First-principles data

Task: estimate the HSE06 result for Cu2ZrF8 in I422.
Answer: net spin moment 0.18 μ_B/atom

Task: estimate the r2SCAN-L result for cubic Fe6GaGe in #225.
Answer: net spin moment 1.72 μ_B/atom

Task: estimate the PET-OMat-S+D3(BJ) (machine-learned potential) result for Ga substituting for Zn in BaZnP2O7 in P-1 (1 in 4).
Answer: substitution energy E_sub 0.28 eV

Task: estimate the HSE06 result for tetragonal Nb5Mo4Fe (110) in #123 (9.0 Å slab) (remark: doubtful: it includes the strain energy of another functional's geometry).
Answer: surface energy γ 2.69 J m⁻²